Simulation summary

compound, case, method, remark, thermochemical threshold energy at 0 K [eV]
gas-phase dissociative electron attachment e⁻ + AlH2Ph → AlHPh⁻ + H, -, ωB97M-V//ωB97X-D3(BJ), not checked against measurements, 2.43
gas-phase dissociative ionization e⁻ + Ni(MeCp)(OH) → Ni(MeCp) + OH⁺ + 2 e⁻, -, r2SCAN-D4//ωB97X-D3(BJ), not checked against measurements, 17.41
gas-phase electron-impact dissociative ionization (NbCl5)2 + e⁻ → NbCl5⁺ + NbCl5 + 2e⁻, -, ωB97M-V//ωB97X-D3(BJ), not checked against measurements, 10.80
gas-phase dissociative electron attachment e⁻ + ZrCl3(NMe2) → ZrCl3⁻ + NMe2, -, B2GP-PLYP-D3(BJ)//ωB97X-D3(BJ), not checked against measurements; a ground state's spin is unsure; spin-contaminated, 2.70
fragmentation of an isolated GaH(NH3) molecule into GaH⁻ and NH3 upon electron attachment, -, r2SCAN-D4//ωB97X-D3(BJ), not checked against measurements, 0.16
gas-phase dissociative electron attachment e⁻ + WCp2H2 → WCpH2 + Cp⁻, -, r2SCAN-D4//ωB97X-D3(BJ), not checked against measurements; a ground state's spin is unsure, 3.62
the gas-phase ion-pair formation e⁻ + HNEtMe → NEtMe⁺ (rearranged) + H⁻ + e⁻, parent molecule: ethylmethylamine, CCSD(T)//ωB97X-D3(BJ), not checked against measurements, 8.45
gas-phase dissociative electron attachment e⁻ + TaCl4(NHtBu) → TaCl4⁻ + NHtBu, -, ωB97M-V//ωB97X-D3(BJ), not checked against measurements; a ground state's spin is unsure, 1.46
the gas-phase dissociative ionization e⁻ + InMe(vinyl) → In(vinyl) + CH3⁺ + 2 e⁻, -, PBE0-D3(BJ)//ωB97X-D3(BJ), not checked against measurements, 11.08
gas-phase dissociative ionization e⁻ + TiCp2Me2 → TiCpMe2⁺ + Cp + 2 e⁻, -, r2SCAN-D4//ωB97X-D3(BJ), not checked against measurements, 9.64
appearance of Ca⁺ from gas-phase CaF under electron impact (co-products: F + 2 e⁻), -, ωB97M-V//ωB97X-D3(BJ), not checked against measurements, 11.50
reaction MoOBr2(g) + e⁻ → MoBr2⁻(g) + O(g), -, r2SCAN-D4//ωB97X-D3(BJ), not checked against measurements, 4.22
gas-phase dissociative electron attachment e⁻ + ZrCpF2 → ZrF2 + Cp⁻, -, ωB97M-V//ωB97X-D3(BJ), not checked against measurements; a ground state's spin is unsure, 2.91
the gas-phase dissociative ionization e⁻ + MoCpH → MoH⁺ + Cp + 2 e⁻, -, r2SCAN-D4//ωB97X-D3(BJ), not checked against measurements; a ground state's spin is unsure, 10.69
reaction SiF2(OSiH3)(g) + e⁻ → SiF2(g) + SiH3O⁻(g), -, CCSD(T)//ωB97X-D3(BJ), not checked against measurements, 0.42
"ionizing electron–Ru(CO)(PH3) collision in the gas phase that yields the Ru(PH3) cation, a neutral CO fragment and 2 free electrons", -, r2SCAN-D4//ωB97X-D3(BJ), not checked against measurements; a ground state's spin is unsure, 8.85
ionizing electron–W(PF3)2 collision producing W(PF3) + PF3⁺ + 2e in the gas phase, -, PBE0-D3(BJ)//ωB97X-D3(BJ), not checked against measurements; a ground state's spin is unsure, 12.93
gas-phase dissociative ionization e⁻ + AlH(vinyl) → AlH⁺ + C2H3 + 2 e⁻, -, PBE0-D3(BJ)//ωB97X-D3(BJ), not checked against measurements, 10.54
gas-phase negative ion formation via e⁻ + Y(SiH3)Cl2 → Y(SiH3)Cl + Cl⁻, -, CCSD(T)//ωB97X-D3(BJ), not checked against measurements, 1.89
"e + ZnHF → H + ZnF+ + 2e (dissociative ionization, gas phase)", -, PBE0-D3(BJ)//ωB97X-D3(BJ), not checked against measurements, 12.82
gas-phase dissociative electron attachment e⁻ + AsH2(OEt) → AsH2 + OEt⁻, -, ωB97M-V//ωB97X-D3(BJ), not checked against measurements, 1.22
gas-phase dissociative ionization e⁻ + n-C3F7 → CF3CF2CF + F⁺ + 2 e⁻, parent molecule: heptafluoropropyl radical, PBE0-D3(BJ)//ωB97X-D3(BJ), not checked against measurements, 22.45
the gas-phase dissociative electron attachment e⁻ + CF2BrCF2Br → CF2BrCF2⁻ (as loosely held pieces) + Br, "parent molecule: 1,2-dibromotetrafluoroethane", ωB97M-V//ωB97X-D3(BJ), not checked against measurements, -0.01
gas-phase ion-pair formation e⁻ + MoCp(CO)3 → MoCp(CO)2⁻ + CO⁺ + e⁻, -, PBE0-D3(BJ)//ωB97X-D3(BJ), not checked against measurements, 14.60